Task: estimate the PBEsol result for cubic Rb₄ZrSe₄ (space group P4̄3m) (under biaxial strain of +2% in the (110) plane).
Answer: strain energy 2.222 meV/atom and half-trace of the in-plane stress tensor (compression negative) 0.488 GPa

Q: What does PET-OMat-S (machine-learned potential) give for PdHgPb4 (space group I422) (-1% uniaxial strain along [001])?
A: The strain energy is 0.736 meV/atom and the tension-positive uniaxial stress is -0.867 GPa.

Task: estimate the rev-vdW-DF2 result for monoclinic ordered GeS₀.₂₅Se₀.₇₅ (space group Pm) (under uniaxial strain of -2.25% in the [010] direction, other dimensions fixed).
Answer: strain energy 3.587 meV/atom and tension-positive uniaxial stress -2.174 GPa

Task: estimate the LDA result for tetragonal InSc₂AlN₄ (space group P4̄m2) (under biaxial strain of +1.5% in the (001) plane).
Answer: strain energy 1.625 meV/atom and half-trace of the in-plane stress tensor (compression negative) 1.265 GPa

Q: What does SevenNet-0 (machine-learned potential) give for BaZrO3 (space group I4/mcm) (-1.5% uniaxial strain along [001], other dimensions held)?
A: The strain energy is 3.250 meV/atom and the tension-positive uniaxial stress is -4.648 GPa.

Q: What does r2SCAN give for tetragonal ordered Ba₀.₅Ca₀.₅F₂ (space group P4/mmm) (under biaxial strain of +2% in the (001) plane)?
A: The strain energy is 4.104 meV/atom and the half-trace of the in-plane stress tensor (compression negative) is 2.351 GPa.

Task: estimate the PBEsol result for monoclinic ordered In₀.₅Al₁.₅O₃ (space group Cm) (under biaxial strain of +2.4% in the (010) plane).
Answer: strain energy 12.61 meV/atom and half-trace of the in-plane stress tensor (compression negative) 7.934 GPa

Q: What does SevenNet-l3i5 (machine-learned potential) give for Ba2PbSnO6 (space group P4/mmm) (+0.5% biaxial strain in the (001) plane)?
A: The strain energy is 0.597 meV/atom and the half-trace of the in-plane stress tensor (compression negative) is 1.213 GPa.

Task: estimate the PET-OMat-S (machine-learned potential) result for CoNi4Si10 (space group Immm) (-1% biaxial strain in the (100) plane).
Answer: strain energy 1.861 meV/atom and half-trace of the in-plane stress tensor (compression negative) -2.245 GPa

Q: What does PET-OMAD-S+D3(BJ) (machine-learned potential) give for 2H-tungsten diselenide (space group P6₃/mmc) (under biaxial strain of +0.8% in the (0001) plane)?
A: The strain energy is 1.936 meV/atom and the half-trace of the in-plane stress tensor (compression negative) is 2.027 GPa.

Q: What does Stillinger-Weber (force field) give for a sheet of W3S4Se2 (+2.4% biaxial strain in its plane)?
A: The strain energy is 15.23 meV/atom and the average in-plane stress (tensile positive) is 3.299 N/m.

Task: estimate the PBEsol result for In3AlAs4 (space group Cm) (-1.5% biaxial strain in the (001) plane).
Answer: strain energy 4.081 meV/atom and half-trace of the in-plane stress tensor (compression negative) -1.535 GPa

Task: estimate the MACE-MPA-0 (machine-learned potential) result for rhombohedral Mg₄Zn₃O₇ (space group R3̄m) (uniaxial strain ε = +2.25% along [0001]).
Answer: strain energy 4.148 meV/atom and tension-positive uniaxial stress 6.011 GPa

Q: What does EAM (force field) give for monoclinic Ni₂Cu₃ (space group C2/m) (uniaxial strain ε = -2% along [100])?
A: The strain energy is 3.505 meV/atom and the tension-positive uniaxial stress is -4.936 GPa.

Task: estimate the PBEsol result for tetragonal Zr₂Co₂In (space group P4/mbm) (uniaxial strain ε = -3% along [100]).
Answer: strain energy 6.187 meV/atom and tension-positive uniaxial stress -3.997 GPa

Q: What does MACE-MPA-0+D3(BJ) (machine-learned potential) give for stannite-type CZTS (uniaxial strain ε = +1.6% along [001])?
A: The strain energy is 0.622 meV/atom and the tension-positive uniaxial stress is 0.635 GPa.

Task: estimate the PET-OMat-S+D3(BJ) (machine-learned potential) result for Hf3ZrS5Se3 (space group Cm) (+1% biaxial strain in the (100) plane).
Answer: strain energy 2.102 meV/atom and half-trace of the in-plane stress tensor (compression negative) 1.489 GPa

Task: estimate the SevenNet-0 (machine-learned potential) result for Pb4SnSe5 (space group I4/mmm) (+1.6% biaxial strain in the (001) plane, other dimensions held).
Answer: strain energy 4.920 meV/atom and half-trace of the in-plane stress tensor (compression negative) 1.578 GPa

Task: estimate the MACE-MPA-0 (machine-learned potential) result for tetragonal ordered Ge₀.₅Si₀.₅O₂ (space group I4₁md) (uniaxial strain ε = +0.5% along [110]).
Answer: strain energy 0.165 meV/atom and tension-positive uniaxial stress 1.184 GPa

Task: estimate the PET-MAD-S 1.6 (machine-learned potential) result for WReO6 (space group P4/mmm) (+3% biaxial strain in the (110) plane, other dimensions held).
Answer: strain energy 38.62 meV/atom and half-trace of the in-plane stress tensor (compression negative) 14.53 GPa

Task: estimate the PBE result for elpasolite Cs₂KInF₆ (+1.5% shear deformation between [110] and [001]).
Answer: strain energy 0.179 meV/atom and shear component of the stress tensor 0.169 GPa

Q: What does PBEsol give for monoclinic SnWO₅ (space group Pm) (under biaxial strain of +0.8% in the (001) plane)?
A: The strain energy is 1.460 meV/atom and the half-trace of the in-plane stress tensor (compression negative) is 2.126 GPa.

Task: estimate the PBEsol result for monoclinic Ge₂Bi₂Te₅ (space group Cm) (under biaxial strain of -2.4% in the (001) plane).
Answer: strain energy 11.99 meV/atom and half-trace of the in-plane stress tensor (compression negative) -2.648 GPa

Task: estimate the MACE-MPA-0+D3(BJ) (machine-learned potential) result for rhombohedral cadmium metastannate (CdSnO₃) (space group R32) (under biaxial strain of +3% in the (112̄0) plane).
Answer: strain energy 12.96 meV/atom and half-trace of the in-plane stress tensor (compression negative) 5.117 GPa